Simulation summary

Ni9Se2S6 (space group I4/mmm, #139) was studied in DFT-PBE, where its crystallographic density D_x equals 5.54 g cm⁻³, its energy above the convex hull of competing phases equals 7 meV/atom, its E_coh per atom equals 4.26 eV per atom and its density of states at the Fermi energy equals 1.08 per eV per atom.